DFT results

B3PW91 run on CdPb₄STe₄ (#166) finished: calculated minimum direct energy gap = 1.383 eV
PBEsol run on GaZn₂Nb (#123), -1.5% [100] uniaxial strain (remark: without LO-TO splitting) finished: highest phonon wavenumber at q = 0 (without LO–TO splitting) = 260 cm^-1
r²SCAN0 run on Sn₃As₄ (#215) finished: calculated minimum direct energy gap = 1.812 eV
HSE06 run on AgCu2Al2 (P3m1) finished: average volume per atom = 15 A^3/atom